First-principles data

Compound & Space group & Method & Result \\
\hline
tetragonal RbMn2SbTe & I4mm, #107 & r²SCAN+rVV10 & magnetic moment per atom 0.00 μB/atom \\
hexagonal plumbous chloride (PbCl2) & P-62m, #189 & r²SCAN+rVV10 & magnetic moment per atom 0.00 μB/atom \\
SrCu2S2 & Fmmm & r2SCAN meta-GGA & cell volume per atom 19.8 Å3/atom \\
tetragonal Nb2Ir2BeGa2 & P-4m2, #115 & DFT (PBE) & magnetic moment per atom 0.00 μB/atom \\
rhombohedral NdTa3S6 & R32, #155 & DFT (PBE) & crystal density 7.03 g/cc; energy relative to competing phases 19 meV per atom \\
TlLu2CuS4 & Cmcm & HSE06 hybrid DFT & calculated direct band gap 2.18 eV \\
tetragonal CaPt4As2 & P42/mnm, #136 & r2SCAN meta-GGA & crystal density 13.16 g/cc; E_coh 4.97 eV atom⁻¹; density of states at the Fermi level 0.38 per eV per atom \\
orthorhombic VSiB & Cmcm, #63 & r2SCAN meta-GGA & calculated VBM–CBM gap 0.00 eV \\